Simulation summary

DFT (r2SCAN) gives TiAu2 (Cmcm) a mass per unit volume of 14.55 g cm⁻³, an energy above the lowest-energy combination of other phases of -66 meV/atom, a cohesive energy of the solid of 4.33 eV atom⁻¹ and a DOS(EF) of 0.33 per eV per atom.

DFT (PBE) predicts that CsSn2IrS6 (C2/m) has a mass per unit volume of 4.11 g cm⁻³ and a cohesive energy of the solid of 3.96 eV atom⁻¹.

r2SCAN+rVV10 predicts that RbMn2AsTe (I4mm) has a mass per unit volume of 4.88 g cm⁻³, an energy above the lowest-energy combination of other phases of -21 meV/atom and a cohesive energy of the solid of 3.43 eV atom⁻¹.

DFT (PBE) predicts that Nb4C2Te3 (P-6m2) has a mass per unit volume of 7.23 g cm⁻³, a cohesive energy of the solid of 6.09 eV atom⁻¹ and a DOS(EF) of 0.85 per eV per atom.

DFT (r2SCAN) predicts that TlCu2O2 (Imma) has a mass per unit volume of 8.04 g cm⁻³, an energy above the lowest-energy combination of other phases of -20 meV/atom and a cohesive energy of the solid of 3.78 eV atom⁻¹.

DFT (r2SCAN) predicts that Sn6Ru3Ba (Cmcm) has a mass per unit volume of 8.00 g cm⁻³, an energy above the lowest-energy combination of other phases of -4 meV/atom, a cohesive energy of the solid of 4.36 eV atom⁻¹ and a DOS(EF) of 0.41 per eV per atom.

r2SCAN+U predicts that NiO(OH) (Cm) has a mass per unit volume of 4.64 g cm⁻³ and an energy above the lowest-energy combination of other phases of 40 meV/atom. As measured, NiO(OH) (β) has a density of 4.62 g/cm³ (powder, X-ray diffraction).

r2SCAN+rVV10 predicts that Cs3CoO3F (P21/m) has a mass per unit volume of 4.67 g cm⁻³, an energy above the lowest-energy combination of other phases of 35 meV/atom and a cohesive energy of the solid of 3.93 eV atom⁻¹.

DFT (PBE) predicts that hexagonal yttrium orthoferrite (P63/mmc) has a mass per unit volume of 5.04 g cm⁻³, an energy above the lowest-energy combination of other phases of 31 meV/atom and a cohesive energy of the solid of 6.12 eV atom⁻¹. Experiment gives YFeO3 (perovskite, Pnma) a density of 5.667 g/cm³ (from unit-cell volume).

DFT (r2SCAN) predicts that Th3Ge2Se2 (I213) has a mass per unit volume of 9.29 g cm⁻³, an energy above the lowest-energy combination of other phases of 4 meV/atom, a cohesive energy of the solid of 5.77 eV atom⁻¹ and a DOS(EF) of 0.186 per eV per atom.

DFT (r2SCAN) predicts that K2Pt2In (Immm) has a mass per unit volume of 7.32 g cm⁻³, an energy above the lowest-energy combination of other phases of -14 meV/atom, a cohesive energy of the solid of 3.44 eV atom⁻¹ and a DOS(EF) of 0.28 per eV per atom.

DFT (PBE) gives Heusler SnMnRh2 a mass per unit volume of 10.12 g cm⁻³, an energy above the lowest-energy combination of other phases of 11 meV/atom, a cohesive energy of the solid of 5.03 eV atom⁻¹ and a DOS(EF) of 0.49 per eV per atom.

DFT (PBE) predicts that Ni11MgH6 (P-3m1) has a mass per unit volume of 7.58 g cm⁻³, an energy above the lowest-energy combination of other phases of 55 meV/atom, a cohesive energy of the solid of 3.75 eV atom⁻¹ and a DOS(EF) of 0.89 per eV per atom.

DFT (r2SCAN) predicts that TaTiKO5 (C2/m) has a mass per unit volume of 5.06 g cm⁻³ and a cohesive energy of the solid of 6.52 eV atom⁻¹.

r2SCAN+rVV10 predicts that Sr2CrB2O6 (C2/m) has a mass per unit volume of 4.07 g cm⁻³, an energy above the lowest-energy combination of other phases of 103 meV/atom and a cohesive energy of the solid of 6.20 eV atom⁻¹.

DFT (r2SCAN) predicts that Li4Mg2Os2O9 (C2/m) has a mass per unit volume of 6.02 g cm⁻³ and a cohesive energy of the solid of 4.96 eV atom⁻¹.

DFT (r2SCAN) predicts that NbVP (Pnma) has a mass per unit volume of 6.94 g cm⁻³, an energy above the lowest-energy combination of other phases of -87 meV/atom, a cohesive energy of the solid of 5.82 eV atom⁻¹ and a DOS(EF) of 0.60 per eV per atom.

r2SCAN+rVV10 gives AgCl2 (silver dichloride) (P21/c) a mass per unit volume of 4.25 g cm⁻³, an energy above the lowest-energy combination of other phases of 4 meV/atom, a cohesive energy of the solid of 2.50 eV atom⁻¹ and a DOS(EF) of 0.44 per eV per atom.

optB86b-vdW predicts that PdLi4Br2 (R-3m) has a mass per unit volume of 3.21 g cm⁻³ and an energy above the lowest-energy combination of other phases of 167 meV/atom.

r2SCAN+U gives Li3V2O5 (P21/m) a mass per unit volume of 3.87 g cm⁻³.

hybrid DFT (HSE06) predicts that BaAuAs (P63/mmc) has a mass per unit volume of 8.23 g cm⁻³.

r2SCAN+U+rVV10 predicts that LaMoO3 (Pnma) has a mass per unit volume of 7.04 g cm⁻³ and an energy above the lowest-energy combination of other phases of -89 meV/atom.

DFT (r2SCAN) predicts that CoFe2Si2 (C2/m) has a mass per unit volume of 7.20 g cm⁻³, a cohesive energy of the solid of 4.96 eV atom⁻¹ and a DOS(EF) of 0.321 per eV per atom.

DFT (r2SCAN) predicts that tetrahedral lithium iron(III) oxide has a mass per unit volume of 3.60 g cm⁻³ and a cohesive energy of the solid of 4.91 eV atom⁻¹. When LiFeO2 (cubic, Fm-3m) is measured, the density is 4.368 g/cm³ (single crystal).

r2SCAN+rVV10 gives NaOH (sodium hydroxide) (Pbcm) a mass per unit volume of 2.38 g cm⁻³, an energy above the lowest-energy combination of other phases of -145 meV/atom and a cohesive energy of the solid of 3.58 eV atom⁻¹. In experiments on NaOH (Cmcm), the density is 2.03 g/cm³ and the cohesive energy is 3.4539 eV per atom (298 K).

r2SCAN+rVV10 predicts that AlCoSb2Se6 (P21/m) has a mass per unit volume of 5.87 g cm⁻³, an energy above the lowest-energy combination of other phases of 21 meV/atom and a cohesive energy of the solid of 3.52 eV atom⁻¹.

DFT (r2SCAN) gives In2K (Imma) a mass per unit volume of 4.66 g cm⁻³, a cohesive energy of the solid of 2.16 eV atom⁻¹ and a DOS(EF) of 0.63 per eV per atom.

DFT (r2SCAN) gives Pt3Li (P63/mmc) a mass per unit volume of 17.18 g cm⁻³, a cohesive energy of the solid of 5.04 eV atom⁻¹ and a DOS(EF) of 0.74 per eV per atom.

r2SCAN+rVV10 gives ZrAgCsTe3 (Cmcm) a mass per unit volume of 5.98 g cm⁻³, an energy above the lowest-energy combination of other phases of 20 meV/atom and a cohesive energy of the solid of 3.85 eV atom⁻¹.

r2SCAN+rVV10 predicts that β-rubidium silanide has a mass per unit volume of 2.20 g cm⁻³, an energy above the lowest-energy combination of other phases of 50 meV/atom and a cohesive energy of the solid of 2.73 eV atom⁻¹.

DFT (r2SCAN) gives TiZr2 (P-62m) a mass per unit volume of 5.94 g cm⁻³, a cohesive energy of the solid of 5.29 eV atom⁻¹ and a DOS(EF) of 0.83 per eV per atom.

DFT (PBE) gives ZnHfF6 (P-31c) a mass per unit volume of 5.01 g cm⁻³ and a cohesive energy of the solid of 5.02 eV atom⁻¹.